DFT results

We ran r²SCAN on BaO9Sr2Ti3 (space group Cmmm, No. 65) and found that its lattice parameter a is 5.579 Å, its b-axis lattice constant is 16.72 Å, its lattice parameter c is 3.940 Å, its ρ is 5.424 g/cm3 and its average distance from each atom to its closest neighbor is 2.124 Å.
We ran GGA-PBE on SrHfO3 (space group P4/mbm) and found that its atomic volume is 13.9 Å³/atom.